DFT results

Calculations on a C atom (in C6H6N; bonded to H and 2 C; one of 5 alike) of the adsorbed product of the step OH* + aniline → NHPh* + H2O on hydroxyl-terminated beta-Ga₂O₃ (010) surface carrying 5.8 OH/nm² at terminal sites and 5.8 OH/nm² at bridging sites (coverage 0.73 per nm²) with r2SCAN ΔSCF on r2SCAN+rVV10 geometries (remark: its lab check passed, but had no case like this; the product may have lower forms) yield a BE(C 1s) relative to E_vac of the surface prior to adsorption (single-line experimental calibration) of 288.70 eV.

With PBEsol ΔSCF on r2SCAN+rVV10 geometries, we obtain for a surface C atom (bonded to 3 C; level with the surface's top heavy atom; one of 16 alike) of bare diamond(100), with symmetric dimers (2×1) (remark: less sure, as electrons probably drifted into a level that the hole pulls down) a C 1s ionization potential (IP, relative to vacuum, aligned to one experimental line) of 289.94 eV and a binding energy offset of the carbon 1s photoemission peak from the substrate's own peak of -1.12 eV.

Calculations on a C atom (in C2H6N; bonded to 3 H and N; one of 2 alike) of the adsorbed product of the step Hf(NMe2)4 → Hf(NMe2)3* + NMe2* on clean anatase TiO₂(101) (coverage 0.86 per nm²) with HSE06 ΔSCF on r2SCAN+rVV10 geometries (remark: its lab check passed, but had no case like this; the product may have lower forms) yield a BE(C 1s) relative to E_vac of the surface prior to adsorption (single-line experimental calibration) of 290.51 eV.

With HSE06 ΔSCF on r2SCAN+rVV10 geometries, we obtain for a C atom (bonded to 2 H, N and C; one of 2 alike) of intact adsorbed HNEt2 on bare Si(100), with buckled dimers (p(2×2)) (coverage 0.85 per nm²) a BE(C 1s) relative to E_vac of the surface prior to adsorption (single-line experimental calibration) of 291.53 eV.

With RPBE ΔSCF on r2SCAN+rVV10 geometries, we obtain for a C atom (in CH3; bonded to 3 H, and to 3 Mo of the surface) of the adsorbed product of the step NMe2* → NMe* + CH3* (earlier: NMe2 is adsorbed alone) on clean Mo(110) (coverage 0.89 per nm²) (remark: its lab check passed, but had no case like this; the product may have lower forms) a C 1s core-electron binding energy (CEBE) from E_F on a scale anchored to one measured line of 284.31 eV.

With PBEsol ΔSCF on r2SCAN+rVV10 geometries, we obtain for a C atom (bonded to H and 2 C, and to Si of the surface; one of 2 alike) of intact adsorbed pyridine on clean (0001) surface of β-Si₃N₄ (coverage 0.67 per nm²) (remark: its lab check passed, but had no case like this; the surface is metastable, as it has a lower form) a BE(C 1s) relative to E_vac of the surface prior to adsorption (single-line experimental calibration) of 289.74 eV.

Calculations on a C atom (bonded to H and 2 C; one of 3 alike) of gaseous tris(acetylacetonato)indium (In(acac)3) (isolated molecule) with PBEsol ΔSCF on r2SCAN+rVV10 geometries (remark: its lab check passed, but lacked some of these elements) yield a C 1s ionization potential (IP, relative to vacuum, aligned to one experimental line) of 289.51 eV and a C 1s core-level shift with respect to C bound to 4 H atoms in gaseous CH₄ of -1.33 eV.

Calculations on a C atom (in C2H6N; bonded to 3 H and N; C-N 1.47 Å) of the adsorbed product of the step Hf(NMe2)4 → Hf(NMe2)3* + NMe2* on clean (101̄0) surface of AlN (coverage 1.08 per nm²) with r2SCAN ΔSCF on r2SCAN+rVV10 geometries (remark: its lab check passed, but had no case like this; the product may have lower forms) yield a BE(C 1s) relative to E_vac of the surface prior to adsorption (single-line experimental calibration) of 289.97 eV.

Calculations on a C atom (in C3H5O2; bonded to 2 O and C) of reacted EtCOOH (split into C3H5O2 (on Si) and H (on O)) on dried amorphous SiO2, with strained, exposed Si and 1.4 free OH per nm² (coverage 0.69 per nm²) with HSE06 ΔSCF on r2SCAN+rVV10 geometries (remark: its lab check passed, but had no case like this; one small patch, and a learned potential made the glass; the surface is metastable, as it has a lower form; other products may be lower; less sure, as electrons probably drifted into a level that the hole pulls down) yield a BE(C 1s) relative to E_vac of the surface prior to adsorption (single-line experimental calibration) of 295.22 eV.

Calculations on a C atom (bonded to H, 2 C and Hf; one of 10 alike) of intact adsorbed HfCp2Cl2 on clean Cu(111) (coverage 1.14 per nm²) with RPBE ΔSCF on r2SCAN+rVV10 geometries (remark: its lab check passed, but had no case like this) yield a C 1s core-electron binding energy (CEBE) from E_F on a scale anchored to one measured line of 284.82 eV.

Calculations on a C atom (in C9H9O3Ru; bonded to 3 C and Ru) of the adsorbed product of the step Ru(dmbd)(CO)3 → C9H9O3Ru* + H* (Ru(dmbd)(CO)3 dissociates at a C-H bond of one of the diene's methyls; dmbd = 2,3-dimethylbutadiene) on clean Ru(0001) (coverage 0.99 per nm²) with RPBE ΔSCF on r2SCAN+rVV10 geometries (remark: its lab check passed, but had no case like this; the product may have lower forms) yield a C 1s core-electron binding energy (CEBE) from E_F on a scale anchored to one measured line of 285.33 eV.

With PBEsol ΔSCF on r2SCAN+rVV10 geometries, we obtain for a C atom (bonded to O and Co) of intact adsorbed CoCp(CO)2 on bare CoSi₂(111) slab whose topmost trilayer is Si–Co–Si (coverage 0.91 per nm²) (remark: its lab check passed, but had no case like this; partly dissociated, with a bond stretched by over 18%) a C 1s core-electron binding energy (CEBE) from E_F on a scale anchored to one measured line of 286.57 eV.

Calculations on a C atom (in C4H10N; bonded to 3 H and C, and to Ti of the surface) of reacted Ta(NtBu)(NEt2)3 (split into C12H29N3Ta (on Si and Ti) and C4H10N (on Si and Ti)) on bare C54-TiSi2(001) (coverage 0.64 per nm²) with r2SCAN ΔSCF on r2SCAN+rVV10 geometries (remark: its lab check passed, but had no case like this; the thin slab distorts; the surface is metastable, as it has a lower form; other products may be lower) yield a C 1s core-electron binding energy (CEBE) from E_F on a scale anchored to one measured line of 285.30 eV.

With PBEsol ΔSCF on r2SCAN+rVV10 geometries, we obtain for a C atom (bonded to 2 H and 2 C; C-C 1.49 to 1.52 Å) of gaseous 1-ethylcyclopentadiene (EtCpH) (isolated molecule) a C 1s ionization potential (IP, relative to vacuum, aligned to one experimental line) of 290.74 eV and a C 1s core-level shift with respect to C bound to 4 H atoms in gaseous CH₄ of -0.10 eV.

With HSE06 ΔSCF on r2SCAN+rVV10 geometries, we obtain for a C atom (in CH3O; bonded to 3 H and O) of reacted SiMe3(OMe) (split into C3H9Si (on O) and CH3O (on Hf)) on hydroxylated (1̄11) surface of monoclinic HfO₂ with 2.3 terminal and 2.3 bridging OH groups per nm² (coverage 0.76 per nm²) (remark: its lab check passed, but had no case like this; other products may be lower) a BE(C 1s) relative to E_vac of the surface prior to adsorption (single-line experimental calibration) of 291.21 eV.

Calculations on a C atom (bonded to H, 2 C and Ru; one of 7 alike) of intact adsorbed Ru(EtCp)2 on bare Ir(111) (coverage 0.98 per nm²) with RPBE ΔSCF on r2SCAN+rVV10 geometries (remark: its lab check passed, but had no case like this; partly dissociated, with a bond stretched by over 18%; at best metastable, as a reacted form is lower) yield a C 1s core-electron binding energy (CEBE) from E_F on a scale anchored to one measured line of 284.67 eV.

Calculations on a C atom (bonded to 2 F, and to O and Ga of the surface) of intact adsorbed CF2 on bare amorphous InGaZnO4 (coverage 0.86 per nm²) with PBEsol ΔSCF on r2SCAN+rVV10 geometries (remark: its lab check passed, but had no case like this; one small patch, and a learned potential made the glass; at best metastable, as a reacted form is lower; a bond of the surface opens) yield a BE(C 1s) relative to E_vac of the surface prior to adsorption (single-line experimental calibration) of 294.89 eV.

With RPBE ΔSCF on r2SCAN+rVV10 geometries, we obtain for a C atom (bonded to H, O and 2 C; one of 3 alike) of gaseous triisopropoxoaluminium (Al(OiPr)3) (isolated molecule) (remark: its lab check passed, but lacked some of these elements) a C 1s ionization potential (IP, relative to vacuum, aligned to one experimental line) of 291.81 eV and a C 1s core-level shift with respect to C bound to 4 H atoms in gaseous CH₄ of 0.97 eV.

With r2SCAN ΔSCF on r2SCAN+rVV10 geometries, we obtain for a C atom (bonded to H, 2 C and Co; one of 5 alike) of gaseous dicarbonyl(cyclopentadienyl)cobalt (CoCp(CO)2) (isolated molecule) a C 1s ionization potential (IP, relative to vacuum, aligned to one experimental line) of 290.89 eV, a C 1s core-level shift with respect to C bound to 4 H atoms in gaseous CH₄ of 0.05 eV, an initial-state contribution to the C 1s core-level shift relative to C bonded to 4 H in gas-phase CH₄ of 1.62 eV and a core-hole screening part of the C 1s CLS relative to C coordinated to 4 H in an isolated CH₄ molecule of -1.57 eV.

Calculations on a C atom (bonded to 3 H and Al) of gaseous methylaluminium (AlMe) (isolated molecule) with HSE06 ΔSCF on r2SCAN+rVV10 geometries (remark: its lab check passed, but lacked some of these elements) yield a C 1s ionization potential (IP, relative to vacuum, aligned to one experimental line) of 289.37 eV and a C 1s core-level shift with respect to C bound to 4 H atoms in gaseous CH₄ of -1.47 eV.

With r2SCAN ΔSCF on r2SCAN+rVV10 geometries, we obtain for a C atom (bonded to 3 H and C) of intact adsorbed EtOH on clean (100) surface of TiN (coverage 0.86 per nm²) (remark: its lab check passed, but had no case like this; the hole is probably overscreened in this small cell) a C 1s core-electron binding energy (CEBE) from E_F on a scale anchored to one measured line of 286.49 eV.

With PBEsol ΔSCF on r2SCAN+rVV10 geometries, we obtain for a C atom (in C6H18N3Si; bonded to 3 H and N; one of 6 alike) of reacted SiH(NMe2)3 (split into C6H18N3Si (on Al and Ni) and H (on Ni)) on clean (110) surface of NiAl (coverage 1.08 per nm²) (remark: its lab check passed, but had no case like this; other products may be lower; the hole is probably overscreened in this small cell) a C 1s core-electron binding energy (CEBE) from E_F on a scale anchored to one measured line of 285.79 eV.

Calculations on a C atom (bonded to 3 H and N; C-N 1.47 Å; one of 6 alike) of intact adsorbed Ti(NMe2)4 on clean (110) surface of RuAl (coverage 1.00 per nm²) with RPBE ΔSCF on r2SCAN+rVV10 geometries (remark: its lab check passed, but had no case like this) yield a C 1s core-electron binding energy (CEBE) from E_F on a scale anchored to one measured line of 285.39 eV.

With r2SCAN ΔSCF on r2SCAN+rVV10 geometries, we obtain for a surface C atom (bonded to 3 Si; level with the surface's top heavy atom; one of 8 alike) of bare 4H-SiC(11-20) a C 1s ionization potential (IP, relative to vacuum, aligned to one experimental line) of 287.25 eV, a binding energy offset of the carbon 1s photoemission peak from the substrate's own peak of -0.55 eV, an initial-state C 1s chemical shift referenced to the substrate signal of -0.44 eV and a ΔBE_final(C 1s) vs. substrate peak of -0.11 eV.